{"compound": "iridium (100) surface, bare before adsorption, with 10.2 × 10¹⁴ O atoms/cm² adsorbed", "system": "surface unit cell of 1.18 nm²", "method": "r²SCAN+rVV10", "remark": "a rebuilt layer, which a real surface needn't reach; from a provisional projection", "mean ICOHP of the intact back bonds to Ir before the modification (surface Ir bonded to 2 O of the added atoms) [eV]": -1.62, "mean ICOHP of the intact back bonds to Ir after the modification (surface Ir bonded to 2 O of the added atoms) [eV]": -1.32}